Calculated properties

compound, symmetry, system, functional, E_vac − E_CBM [eV]
CdBiO2Br, No. 11, "(010) face, 4.2 Å film", PBE+D3(BJ), 3.56